InGaZnO4 (amorphous, low density, 5.24 g/cm³), O atom (bonded to 3 In and 1 Zn; 3.85 Å from the defect) at interstitial H (charge -1; as a hydroxyl; nearest metals Ga at 2.3 Å, Zn at 2.6 Å, Ga at 2.7 Å, Ga at 3.0 Å and In at 3.6 Å)
functional: LAK on r²SCAN geometries
remark: such values missed their lab check; a learned potential made the glass; metals trap two of the electrons, and in HSE06 such forms are almost never as stable as charge +1
oxygen-17 quadrupolar coupling C_Q: 3.86 MHz